tetragonal Zn2OS (I-42d, no. 122) / HSE06 / HSE06 hole complexity factor: 1.6 / smallest eigenvalue of the HSE06 hole effective mass tensor: 0.64 m0 / mh* in the heaviest direction (HSE06): 2.75 m0 / minimum vertical separation between the two highest valence bands near the VBM (HSE06): 0.22 eV / assured hole Fermi surface complexity factor (HSE06): 1.6 / assured hole density-of-states effective mass (HSE06): 1.78 m0